DFT results

the aqueous cleavage of the Si-Br bond of Si(SiH3)3-Br (a cluster model of silicon after a halogen's etch) by HF2⁻ (1 further explicit water, etchant at 1 mol/L, associative path) was studied in PBE0-D3(BJ)/SMD//B3LYP-D4 (remark: this method missed its lab check; the change with temperature is unreliable; rough, as its top isn't a saddle; with so few waters the barrier may be far off), where its log10 k (Eyring, per bond, k in s⁻¹, 80 °C, 1 M etchant) equals 6.2.

F-43m AlP containing 3.8×10²⁰ cm⁻³ of Si_Al defects (1.56% of Al sites) (neutral dopants on a regular lattice, r2SCAN cell of the dopant-free crystal, SOC off) was studied in TASK on r2SCAN geometries (remark: not checked against measurements), where its Fermi-surface band velocity as a fraction of the undoped band's, corrected for folding by the dopant superlattice equals 0.97, its Bloch character of the unfolded band at the Fermi energy equals 94 %, its silicon admixture in the band at the Fermi energy equals 4.4 % and its band weight on replaced host atom (undoped, at FS) equals 0.8 %.

Within HSE06, a Si interstitial (Si_i) in beta-SiC (net magnetization 1 μB (q = +1), 0 μB (q = 0)) (remark: one charge is never the lowest (negative U)) is found to have a (+1/0) level relative to the valence band maximum of 1.52 eV and a (+1/0) level's depth below the conduction band minimum of 0.70 eV.

Ag replacing Al (Ag_Al) in w-AlN (net magnetization 1 μB (q = -1), 0 μB (q = -2)) was studied in HSE06 (remark: such values missed their lab check), where its emission FWHM at 0 K for electron capture in charge state -1 equals 0.46 eV.

Within HSE06 (relaxed in HSE06) + transition-state theory with r2SCAN prefactors, a substitutional H on an O site in amorphous indium tantalum oxide (In/Ta = 5/1) (site mean) (remark: a learned potential made the glass; not checked against measurements; in r2SCAN it would probably ionise first at some sites) is found to have a log10 of the hop rate (s⁻¹) for the lowest-barrier jump of metal-bound H to form a hydroxyl, charge state +1, 100 °C of -2.2, a log10 of the hop rate (s⁻¹) for the lowest-barrier jump of metal-bound H to form a hydroxyl, charge state +1, 250 °C of 2.2 and a log10 of the hop rate (s⁻¹) for the lowest-barrier jump of metal-bound H to form a hydroxyl, charge state +1, 400 °C of 4.6.

A surface Co atom (bonded to 9 Co, and to Br of the adsorbate; level with the adsorbate-free surface's top heavy atom; one of 6 alike) beside intact adsorbed HfBr4 on clean Co(0001) surface (adsorbed at an areal density of 1.19/nm²) was studied in r2SCAN ΔSCF on r2SCAN+rVV10 geometries (remark: its lab check passed, but had no case like this; its calibration, in a metal, may not carry over; about the mean of a spin-split line), where its Co 2p3/2 core-level binding energy (CLBE, Fermi-level reference, aligned to one measured peak) equals 778.24 eV.

Within HSE06, the Mg–O complex (Mg_Ga–O_P) in 3C-GaP (charge -1, spin 1/2, about Cs symmetry, nucleus: P with 4 Ga at 2.36 to 2.38 Å, 2.38 Å from the atom with the most spin) is found to have a N↑ − N↓ in the atom's Voronoi cell of 0.044 electrons, a s-orbital spin population in the atom's PAW sphere of 0.003 electrons, a p-orbital spin population in the atom's PAW sphere of 0.014 electrons and a d-orbital spin population in the atom's PAW sphere of 0.004 electrons.

a freestanding (100)-oriented Hf0.5Zr0.5O2 thin film 6 cation layers thick, cut from the ferroelectric orthorhombic Pca2_1 phase (polarization on c, alternating Hf and Zr layers, (1×2) cell, bare surfaces, 2 Sm-for-Hf substitution and 1 O vacancy per 51 Å² cell, dopants in the middle layers) was studied in r2SCAN+rVV10 (remark: not checked against measurements; the doped film is only metastable; includes a rearrangement of a face), where its Sm doping energy relative to bixbyite Sm2O3 as reactant and monoclinic HfO2 as product equals 0.727 eV per Sm.

Within r2SCAN+rVV10, the reaction Si-O + CH3OH → Si-OCH3 + H-O of one molecule with one Si-O bond in amorphous SiOCN (hydrogen content 11 at.%, cell composition Si40O40N18C10H14) (at one 1.68 Å bond picked for a low product, with the attacked Si bonded to 2 O, 1 N and 1 C, and the leaving O to 2 Si at an angle of 153° to the bond, at the transition state) (remark: the glass is a bond-switching model) is found to have a Bader charge on the attacked Si atom of 2.99 e, a Bader charge on the leaving O atom of -1.54 e, a Bader charge on the O atom of the molecule of -1.34 e and an AIM charge on the hydrogen atom being transferred of 0.68 e.

Within r2SCAN+rVV10, the reaction Al-O + NH3 → Al-NH2 + H-O of one molecule with one Al-O bond in amorphous Al3O3N (at one 1.86 Å bond picked as typical, with the attacked Al bonded to 5 O and 1 N, and the leaving O to 3 Al at angles of 129° and 140° to the bond, in the product) (remark: a learned potential made the glass; other bonds change too) is found to have a Bader charge on the attacked Al atom of 2.46 e, a Bader charge on the leaving O atom of -1.58 e, a Bader charge on the N atom of the molecule of -1.68 e and an AIM charge on the hydrogen atom being transferred of 0.66 e.

Within PBEsol, adsorbed atomic O on the (111) surface of Ir [Fm-3m] (unreconstructed, with the B step (close-packed, with a triangular microfacet), on the vicinal (332) surface with terraces 12.5 Å wide, one O per 8.1 Å of step, with O at the step, bonded to 2 Ir of the step's edge) is found to have a height h above the ideal (unrelaxed) step edge of 1.06 angstrom, an in-plane offset Δx from the unrelaxed step edge in the step-down direction of 0.55 angstrom and a shortest O-Ir interatomic distance of 1.91 angstrom.

Within r2SCAN+rVV10, the reaction O-H* + WF6 → O-WF5* + HF (first ligand exchange) on dried amorphous SiO2, with strained, exposed Si and 1.4 free OH per nm² (1.45 nm² supercell) (remark: this method missed its lab check on barriers; one patch of a glass that a learned potential made) is found to have an energy of the transition state with respect to the infinitely separated reactants of 0.24 eV and a reverse barrier from the adsorbed products of 1.02 eV.

Within RPBE, W diffusion along the coincidence interface of Ru(0001) with Si-terminated 3C-SiC(111) (4:3 lattice match, 30° rotation, strains of 1.4% and 1.4% in SiC) (remark: the same calculation in r2SCAN missed its lab check; an idealized interface) is found to have an energy of substitutional W relative to the lowest-energy W configuration there of 0.00 eV and an energy difference between the substitutional W–vacancy pair on Ru sites and the most stable state of W there of 1.94 eV.

Sb replacing Au (Sb_Au) in intermetallic AuAl2 [Fm-3m, #225] (chemical potentials bounded by the elemental phases or spontaneous vacancy formation, competing compounds not considered) was studied in r2SCAN (remark: not checked against measurements), where its heat of solution of bulk antimony at the Au-rich limit equals 1.87 eV and its heat of solution of bulk antimony at the Al-rich limit equals 0.42 eV.

Within r2SCAN+rVV10, the band of the antisymmetric N-H stretch of weakly hydrogen-bonded NH2 bonded to Si (3 modes per cell) at the reacting site before the step N-H* + SiPh(OMe)3 → N-SiPh(OMe)2* + MeOH on β-Si3N4(0001) surface terminated with 6.0 NH2 and 6.0 NH per nm² (cell area 1.5 nm²) (remark: such values missed their lab check in r2SCAN+rVV10; rough for a hydrogen-bonded group) is found to have an anharmonic wavenumber estimated from a Morse potential of 3441 1/cm.

Within r2SCAN+rVV10, one W atom on free-standing monolayer 1T-TiS2 with one S vacancy in the upper face (remark: this method missed its lab check; a lower path may be missing) is found to have a transition-state energy for passing through the sheet, relative to an adatom on the pristine sheet of 1.31 eV.

Within r2SCAN+rVV10, a single P atom adsorbed on Ag(100) is found to have a closest Ag separation at the diffusion saddle point (lowest-barrier hop) of 2.32 angstrom, an elevation above the unadsorbed surface's outermost atom at the activated state of the easiest hop of 1.63 angstrom, a q_Bader(TS), lowest-barrier hop of -0.27 e and an abs(ms) of the adatom from Hirshfeld partitioning, saddle point of the lowest-barrier hop of 0.00 Bohr magnetons.

The Ti–N complex (Ti_Hf–N_i) in monoclinic HfO2 [P2_1/c, #14] (charge +2, spin 1/2, about C1 symmetry, nucleus: Hf with 7 O at 2.03 to 2.29 Å and 1 N at 2.93 Å, 2.93 Å from the atom with the most spin) was studied in DD-PBE0 on HSE06 geometries, where its N↑ − N↓ in the atom's Voronoi cell equals 0.006 electrons.

the short-circuited Pt/o-Hf0.5Zr0.5O2/Pt heterostructure (polar Pca2_1 phase, all layers (111)-oriented) (6 cation planes thick, ordered alloy, fcc Pt strained to fit the film, abrupt single-domain model, polarization counted from cubic fluorite, with 1/2 O removed and 1/2 N added for each outermost cation at its top interface, polarized away from the top interface, at the interface that the polarization points toward) was studied in r2SCAN+rVV10 (remark: not checked against measurements), where its surface density of contacts between the film's Zr and the electrode's Pt equals 15.5 per nm², its length of the shortest contact between zirconium in the film and platinum in the electrode equals 2.84 angstrom and its mean interfacial bond length between film Zr and electrode Pt equals 3.30 angstrom.

An O atom (bonded to 2 In and 1 Ga; 2.39 Å from the defect) at interstitial H (charge -1; as a hydroxyl; nearest metals Ga at 2.4 Å, In at 2.6 Å, Ga at 2.8 Å, In at 3.0 Å and In at 3.1 Å) in amorphous In-Ga oxide (In:Ga = 2:1) was studied in r2SCAN (remark: such values missed their lab check; a learned potential made the glass; metals trap two of the electrons, and in HSE06 such forms are almost never as stable as charge +1), where its ¹⁷O QCC (C_Q) equals 5.39 MHz and its EFG tensor asymmetry equals 0.82.

The Ge–Te complex (Ge_Si–Te_Si) in diamond cubic Si (charge +1, spin 1/2, about C3v symmetry, nucleus: Si with 3 Si at 2.33 to 2.34 Å and 1 Te at 2.64 Å, 4.39 Å from the atom with the most spin, mean of 3 alike) was studied in PBEsol on HSE06 geometries (remark: probably depends on the cell's size; sensitive to the k-mesh; the isotropic part lacks core polarization), where its isotropic hyperfine interaction with the ²⁹Si nucleus equals -6.67 MHz and its ²⁹Si anisotropic hyperfine parameter b (with A∥ = a + 2b) equals -7.33 MHz.

a Ga vacancy with added 3 H near the interface of Si3N4 on the polar faces of Al0.25Ga0.75N (in Al0.25Ga0.75N, 3.2 Å from the metal-polar Al0.25Ga0.75N(0001)/Si3N4 interface (no. 1)) was studied in HSE06 (remark: one site in one model; the defect moves or rebonds away from this site; not checked against measurements), where its binding energy relative to 3 free H atoms (positive if bound), Fermi level at the VBM of Al0.25Ga0.75N equals 11.62 eV.

The Mo interstitial (Mo_i) in ordered Ga0.5Al0.5Sb [P-4m2, #115] (ordered alloy) was studied in DD-RSH-CAM (remark: a lower state may be missing; this method missed its lab check), where its lowest value of q among the stable charge states equals 0.00 e.

a wurtzite Al0.67Sc0.33N(0001) thin-film capacitor with its top and bottom Pt(111) electrodes shorted together (8 cation planes thick, ordered alloy with zigzag chains of the rarer cation, fcc Pt strained to fit the film, abrupt single-domain model, polarized from bottom to top, with one added H atom in the layer of cation plane 3 from the bottom, one per 55 Å², neutral cell, planes counted from the interface that the polarization points away from) was studied in r2SCAN+rVV10 (remark: not checked against measurements), where its out-of-plane polar cation–anion displacement in cation layer 7 equals 0.54 angstrom and its out-of-plane polar cation–anion displacement in cation layer 8 equals 0.59 angstrom.